With r2SCAN+rVV10, we obtain for an isolated slab with 6 metal-atom layers built from bulk Fm-3m ZrO2 in the (100) orientation (H2O uptake: 2 per 26 Å² per face) (remark: not checked against measurements; the film left that phase as it relaxed, and what it became depends on the search; sensitive to the arrangement of H) a mean length of the bonds from μ_2-OH to cations on the higher-vacuum-level face of 2.21 Å and a mean QTAIM charge of OH bonded to 2 cations at the surface with the higher vacuum energy level of -0.68 e.